Calculated properties

MACE-MPA-0 (machine-learned potential) run on V3Co2Pt in #123, on the lattice of V3Rh2Pt finished: incompressibility = 137 GPa
DFT-PBEsol run on MgYRh2Si2 in P-3m1 finished: incompressibility = 124 GPa
PET-OMat-S (machine-learned potential) run on Ni2AgSb in #123 finished: incompressibility = 124 GPa
PET-MAD-S 1.6 (machine-learned potential) run on Rb2MgBr2Cl2 in #139 finished: incompressibility = 21 GPa